{"formula": "V6O11F", "sg": "P1", "xc": "r2SCAN+U", "electron mass (at 2° from b) [m_e]": 1.0, "electron mass (at 3° from the normal to the bc plane) [m_e]": 3.4, "electron mass (at 3° from the normal to the ab plane) [m_e]": 37}
{"formula": "NiPd6Sn", "sg": "P4/mmm", "xc": "r2SCAN", "plasma frequency [eV]": 3.41, "rms Fermi velocity [×10⁵ m/s]": 2.74, "resistivity times mean free path [×10⁻¹⁶ Ω m²]": 13.9, "lowest plasma frequency [eV]": 3.40, "highest plasma frequency [eV]": 3.42, "resistivity times mean free path along best axis [×10⁻¹⁶ Ω m²]": 13.3}
{"formula": "Sc3CoRh2", "sg": "P4/mmm", "xc": "r2SCAN", "colour CIELAB (L*)": 71, "colour CIELAB (a*)": 5, "colour CIELAB (b*)": 3, "colour CIELAB (C*)": 6}
{"formula": "Hf3Ni", "sg": "Cmcm", "xc": "r2SCAN", "nearest neighbours (Hf–Ni) [Å]": 2.59}
{"formula": "TlInCl2", "sg": "Amm2", "xc": "r2SCAN+rVV10", "calculated band gap [eV]": 1.72}
{"formula": "Sr3PbH2", "sg": "Cmcm", "xc": "HSE06", "calculated band gap [eV]": 0.50}
{"formula": "C6H6AgNO4", "sg": "P21/c", "xc": "r2SCAN+rVV10", "gap slope with pressure [meV/GPa]": -37.1, "calculated gap slope with log volume [eV]": 0.80, "calculated least direct gap slope with log volume [eV]": 0.79, "hydrostatic bulk modulus [GPa]": 21.6}
{"formula": "Au5Al2Bi", "sg": "Immm", "xc": "r2SCAN", "width of hyperbolic range [eV]": 0.00, "mean interband ε2 from 800 to 2500 nm": 45}
{"formula": "CrNb2Se4", "sg": "C2/m", "xc": "HSE06", "calculated band gap [eV]": 0.00}
{"formula": "Cs2Pu2O7", "sg": "C2/m", "xc": "r2SCAN+U", "energy of formation [eV/atom]": -2.56}
{"formula": "Rb2Cd3(SO4)3(OH)2·2H2O", "sg": "Cmc21", "xc": "r2SCAN", "electron density of states mass [m_e]": 0.57, "effective density of conduction states at 300 K [per cm³]": 1.1e+19, "distance to the next conduction band [eV]": 1.45, "hole mass [m_e]": 6.2, "hole density of states mass [m_e]": 6.9, "effective density of valence states at 300 K [per cm³]": 4.5e+20}
{"formula": "SbI2F6", "sg": "P-1", "xc": "r2SCAN+rVV10", "energy above hull [meV/atom]": 0.0, "cohesive energy [eV/atom]": 3.14, "density [g/cm³]": 4.67, "formation energy with spin-orbit coupling [eV/atom]": -1.917}
{"formula": "Pa2Se4Br", "sg": "Ima2", "xc": "r2SCAN+rVV10", "mean Bader charge (Pa) [e]": 2.12, "mean Bader charge (Se) [e]": -0.92, "mean Bader charge (Br) [e]": -0.58}
{"formula": "Fr2TlBr4", "sg": "I4/mmm", "xc": "r2SCAN+rVV10", "permittivity at 633 nm (ε1)": 3.5, "permittivity at 633 nm (ε2)": 0.89}
{"formula": "Ho3Cu4Si4", "sg": "Immm", "xc": "r2SCAN", "colour CIELAB (L*)": 74, "colour CIELAB (a*)": 3, "colour CIELAB (b*)": -1, "colour CIELAB (C*)": 3}
{"formula": "ZrNi4Al3", "sg": "R-3m", "xc": "r2SCAN", "states at the Fermi level per eV per atom of its element (Zr 4d)": 1.08, "states at the Fermi level per eV per atom of its element (Ni 3d)": 0.54, "states at the Fermi level per eV per atom of its element (Al 3p)": 0.27}